DFT results

| crystal | space group | case | functional | remark | result |
|---|---|---|---|---|---|
| rearranged, initially bare monoclinic HfO$_2$(001) surface at an adsorbed HF coverage of 17.1 nm⁻² | - | 1.05 nm² cell | r²SCAN+rVV10 | a rebuilt layer, which a real surface needn't reach; from a provisional projection | initial mean ICOHP of intact O–Hf backbonds, surface O later bonded to 1 added H -4.63 eV; bond-averaged ICOHP for intact back bonds from surface O with 1 added H to neighboring Hf, after modification -4.00 eV |
| the reaction ZrCl4* + H* → ZrCl3* + HCl* on Si-terminated ZrSi2(021) (axes c < a < b) | - | - | r²SCAN+rVV10//rev-vdW-DF2 | this method puts whole depositions too far uphill | energy of reaction with all species adsorbed separately 1.40 eV |
| Si(100)-(2×1), with one Cl on each dimer atom | - | etch step (*Si)2SiCl2 + Cl(g) → (*Si)SiCl3 + *Si• (Cl• breaking the Si-Si back bond; once the site has reacted with 1 Cl2), 1.18 nm² cell | RPBE//r²SCAN+rVV10 | not checked against measurements; includes the strain of a crowded layer; the path was followed in a higher electronic state; without the halogen atom's spin-orbit coupling | reaction energy from the separated reactants to the product -1.90 eV |
| H-covered 2×2 InP(001) surface | - | reaction Zn(CH3)2(g) + H* → ZnCH3* + CH4(g) (exchange with a surface group; the molecule's C atom bonds to the surface group's H atom, and the rest of the molecule stays on the surface) at a surface P atom, one H on each dimer, 1.39 nm² cell | RPBE//r²SCAN+rVV10 | not checked against measurements | adsorption energy before reaction (negative if bound) 0.25 eV; reaction energy ΔE, separated reactants → separated products -0.97 eV; reaction energy to the adsorbed product state, referenced to the separated reactants, before desorption -0.79 eV; desorption energy of the volatile product -0.18 eV |
| 0.25 ML O(hcp)-(2×2)/Ru(0001) + 23.8 F(ads) per nm² | - | reaction F(g) → F(surface), 1.01 nm² cell | RPBE//r²SCAN+rVV10 | r2SCAN+rVV10 missed its lab check; a rebuilt layer, which a real surface needn't reach | coverage-averaged reaction energy, 0 → this coverage -3.06 eV |
| polar dissociation of an isolated ZrOBr$_2$ molecule to ZrOBr⁺ and Br⁻ by electron impact | - | - | ωB97M-V//ωB97X-D3(BJ) | not checked against measurements | thermochemical threshold E$_{th}$(0 K) 8.27 eV |
| beta-Si3N4 | P63/m | B on Si's site next to C on N's site, charge +1, spin 1/2, on the N site with 3 Si at a mean 1.73 Å, about C1 symmetry, nucleus: B with 3 N at 1.47 to 1.50 Å, part of the defect, 2.72 Å from the atom with the most spin | r²SCAN on HSE06 geometries | - | e²qQ/h for ¹¹B 3.38 MHz; ∫(ρ↑ − ρ↓) dV over the atom's Voronoi cell 0.008 electrons |
| amorphous InGaZnO_x (In/Ga/Zn molar ratio 1/1/4) | - | O atom (bonded to 1 In, 2 Ga and 1 Zn at 1.91 to 2.31 Å), defect-free, quenched sample 2 | HSE06 on r²SCAN geometries | such values missed their lab check; a learned potential made the glass | ¹⁷O C_Q -2.78 MHz |